Computed values

Fr6H2BrCl3 (Cm) by PBEsol → bulk modulus 11 GPa